DFT results

[r²SCAN] CuGaGeS4 [I-4, tetragonal]: energy of formation = -0.58 eV per atom
[r²SCAN] Ba2ZrSi2O8 [P-3, trigonal]: energy of formation = -3.30 eV per atom
[r2SCAN+rVV10] CaLaIrI [P-3m1, trigonal]: energy of formation = -0.98 eV per atom
[r²SCAN] NdRh2BeB [F222, orthorhombic]: energy of formation = -0.69 eV per atom
[r²SCAN] AuCd3 [P6_3cm, hexagonal]: energy of formation = -0.17 eV per atom
[r2SCAN+rVV10] K2AuSb [P63/mmc]: energy of formation = -0.47 eV per atom
[r2SCAN+D4] Hg2SbF7 [Cmcm]: energy of formation = -2.09 eV per atom
[GGA-PBEsol] Ca2MgIn3 [P3m1]: energy of formation = -0.41 eV per atom
[r²SCAN] KSrSb2O6 [P4/mmm]: energy of formation = -1.98 eV per atom
[r²SCAN] CeNiAsN [P4/nmm, tetragonal]: energy of formation = -1.14 eV per atom
[GGA-PBEsol] Os2Au3GaAl2 [P4/mmm, tetragonal]: energy of formation = -0.23 eV per atom
[r²SCAN] LaNiZn [P-62m, hexagonal]: energy of formation = -0.35 eV per atom